[r2SCAN with independent particles and G0W0's gap, where absorption reaches 1 per μm] zinc-blende CdTe (space group F-43m): absorption onset (α = 1 μm⁻¹) = 1.81 eV
[r2SCAN with independent particles and HSE06's gap, where absorption reaches 1 per μm] 2H-MoTe2 (space group P63/mmc) (remark: by direct transitions alone, 0.31 eV above the indirect gap): absorption onset (α = 1 μm⁻¹) = 1.44 eV
[r2SCAN with independent particles and HSE06's gap, where absorption reaches 1 per μm] Ba4Zr3TiO12 (space group P4/mmm) (remark: by direct transitions alone, 0.19 eV above the indirect gap): absorption onset (α = 1 μm⁻¹) = 3.57 eV
[r2SCAN with independent particles and HSE06's gap, where absorption reaches 1 per μm] chalcopyrite LiInSe₂: absorption onset (α = 1 μm⁻¹) = 2.65 eV
[r2SCAN with independent particles and HSE06's gap, where absorption reaches 1 per μm] orthorhombic InO(OH) (space group Pmn2₁, #31): absorption onset (α = 1 μm⁻¹) = 3.85 eV
[an independent-particle absorption spectrum (r2SCAN+rVV10, shifted to G0W0's gap)] orthorhombic Mg₃SeS₂ (space group Immm, #71) (remark: 1.19 eV above the gap): absorption onset (α = 1 μm⁻¹) = 5.43 eV